Computed values

R-3m BaSiF6 (10-10) on top of P213 RuGe (100) by r2SCAN+rVV10 with HSE06 band edges => band offset VBM(BaSiF6) − VBM(RuGe) -5.91 eV, band offset CBM(BaSiF6) − CBM(RuGe) 3.85 eV
P4/nmm Ba2OTe(001) on I-42m Cu2ZnSiTe4(110) by r2SCAN+rVV10 with HSE06 band edges => band offset VBM(Ba2OTe) − VBM(Cu2ZnSiTe4) -0.51 eV, band offset CBM(Ba2OTe) − CBM(Cu2ZnSiTe4) 1.03 eV
I-42d CuGaSe2 (110) on top of P-4m2 Ga2AsP (100) [zincblende (110)] by r2SCAN+rVV10 with HSE06 band edges (remark: not checked against measurements) => band offset VBM(CuGaSe2) − VBM(Ga2AsP) -0.16 eV, band offset CBM(CuGaSe2) − CBM(Ga2AsP) -0.55 eV
P63/mmc MoS2(0001) on C2/c Nb2O5(100) by r2SCAN+rVV10 with HSE06 band edges => band offset VBM(MoS2) − VBM(Nb2O5) 2.72 eV, band offset CBM(MoS2) − CBM(Nb2O5) 0.06 eV
I-42d CuInS2 (101) on top of I-42d AgGaS2 (101) by HSE06 (remark: not checked against measurements) => band offset VBM(CuInS2) − VBM(AgGaS2) 0.61 eV, band offset CBM(CuInS2) − CBM(AgGaS2) -0.48 eV
P63/mmc LaSeF(10-10) on P21/c ZrO2(111) by r2SCAN+rVV10 with HSE06 band edges => band offset VBM(LaSeF) − VBM(ZrO2) 2.31 eV, band offset CBM(LaSeF) − CBM(ZrO2) -0.45 eV
I-42d CdSnAs2(101) on I-42d CdSnP2(101), fit 3 by r2SCAN+rVV10 (remark: not checked against measurements) => band offset VBM(CdSnAs2) − VBM(CdSnP2) 0.32 eV, band offset CBM(CdSnAs2) − CBM(CdSnP2) -0.51 eV
Fdd2 Ag2O3(010) on F-43m SiC(110) by r2SCAN+rVV10 with HSE06 band edges => band offset VBM(Ag2O3) − VBM(SiC) 0.17 eV, band offset CBM(Ag2O3) − CBM(SiC) -0.36 eV
I-42d ZnCN2 (100) on top of I-42d CdGeAs2 (110) by r2SCAN+rVV10 with HSE06 band edges => band offset VBM(ZnCN2) − VBM(CdGeAs2) -1.97 eV, band offset CBM(ZnCN2) − CBM(CdGeAs2) 2.50 eV
Cc Cu2GeS3(010) on Fm-3m MgO(100) by r2SCAN+rVV10 with HSE06 band edges => band offset VBM(Cu2GeS3) − VBM(MgO) 2.07 eV, band offset CBM(Cu2GeS3) − CBM(MgO) -3.39 eV
I-42d SiO2(110) on Aea2 Si2CN4(100) by r2SCAN+rVV10 with HSE06 band edges => band offset VBM(SiO2) − VBM(Si2CN4) -1.73 eV, band offset CBM(SiO2) − CBM(Si2CN4) 0.33 eV
I41/amd TiO2 (112) on top of I4/mmm Sr3Ti2O7 (001) by r2SCAN+rVV10 with HSE06 band edges => band offset VBM(TiO2) − VBM(Sr3Ti2O7) -2.16 eV, band offset CBM(TiO2) − CBM(Sr3Ti2O7) -2.02 eV
P63mc CdSe (0001)A on top of P63/mmc Al5C3N (0001) by r2SCAN+rVV10 with HSE06 band edges => band offset VBM(CdSe) − VBM(Al5C3N) -0.06 eV, band offset CBM(CdSe) − CBM(Al5C3N) -0.90 eV
F-43m ScPdSb(110) on F-43m SiC(110) by r2SCAN+rVV10 with HSE06 band edges => band offset VBM(ScPdSb) − VBM(SiC) 1.65 eV, band offset CBM(ScPdSb) − CBM(SiC) -0.18 eV
I41/amd HfSiO4 (100) on top of Imma Zn2SnO4 (001) [spinel (100)] by r2SCAN+rVV10 with HSE06 band edges => band offset VBM(HfSiO4) − VBM(Zn2SnO4) -2.00 eV, band offset CBM(HfSiO4) − CBM(Zn2SnO4) 2.47 eV
F-43m AlP (110) on top of Pnma LaScO3 (100) by r2SCAN+rVV10 with HSE06 band edges => band offset VBM(AlP) − VBM(LaScO3) 2.36 eV, band offset CBM(AlP) − CBM(LaScO3) -1.22 eV
Fm-3m Be2C(111) on Pmn21 Cu3PSe4(110) by r2SCAN+rVV10 with HSE06 band edges => band offset VBM(Be2C) − VBM(Cu3PSe4) 0.56 eV, band offset CBM(Be2C) − CBM(Cu3PSe4) 1.40 eV
I213 Hg3S2Cl2 (100) on top of F-43m TbNiSb (100) by r2SCAN+rVV10 with HSE06 band edges (remark: 4f levels left out) => band offset VBM(Hg3S2Cl2) − VBM(TbNiSb) -2.24 eV, band offset CBM(Hg3S2Cl2) − CBM(TbNiSb) 0.39 eV
P-421m AgYTe2(101) on P-3m1 La2O2Se(0001) by r2SCAN+rVV10 with HSE06 band edges => band offset VBM(AgYTe2) − VBM(La2O2Se) 0.43 eV, band offset CBM(AgYTe2) − CBM(La2O2Se) -1.39 eV
P4/nmm Ba2OTe (001) on top of I-42m Cu2ZnGeS4 (001) by r2SCAN+rVV10 with HSE06 band edges => band offset VBM(Ba2OTe) − VBM(Cu2ZnGeS4) -0.40 eV, band offset CBM(Ba2OTe) − CBM(Cu2ZnGeS4) 0.36 eV
Fm-3m ZrO2(110) on Fm-3m RbCl(100) by r2SCAN+rVV10 with HSE06 band edges => band offset VBM(ZrO2) − VBM(RbCl) 0.80 eV, band offset CBM(ZrO2) − CBM(RbCl) -0.50 eV
Pm-3m RbAu (110) on top of Pnnm RuSb2 (110) by r2SCAN+rVV10 with HSE06 band edges => band offset VBM(RbAu) − VBM(RuSb2) 0.14 eV, band offset CBM(RbAu) − CBM(RuSb2) -0.20 eV
Pmn21 Ag3PSe4 (010) on top of P4/nmm LaOF (101) by r2SCAN+rVV10 with HSE06 band edges => band offset VBM(Ag3PSe4) − VBM(LaOF) 1.88 eV, band offset CBM(Ag3PSe4) − CBM(LaOF) -3.19 eV
P63mc AlN (10-10) on top of P63mc ZnO (10-10) by r2SCAN+rVV10 with HSE06 band edges => band offset VBM(AlN) − VBM(ZnO) 0.13 eV, band offset CBM(AlN) − CBM(ZnO) 3.25 eV; vs lab value: the interface of AlN with ZnO: valence band offset = 0.4 eV (in size, film, ZnO grown by plasma-enhanced MBE, XPS), conduction band offset = 3.3 eV (AlN's edge is the higher, film, ZnO grown by plasma-enhanced MBE, XPS)